Simulation summary

DFT (r2SCAN) run on Ca2Pd4SbAs3 (space group P-4m2, no. 115) finished: arsenic 4s occupation number per atom = 1.7, band center ε_4s − E_F of occupied As states = -11.38 eV, arsenic 4p occupation number per atom = 3.9, band center ε_4p − E_F of occupied As states = -3.69 eV
DFT (r2SCAN) run on SrCa3Mg (space group Pm-3m, no. 221) (remark: metallic, and in good metals electrons carry most of the heat) finished: Pugh's ductility index (B/G) = 3.05, longitudinal sound velocity = 3.70 km s⁻¹, shear wave velocity = 1.77 km s⁻¹, average sound speed v_avg = 1.99 km s⁻¹, Debye temperature = 171 K, κ_min = 0.34 W/m-K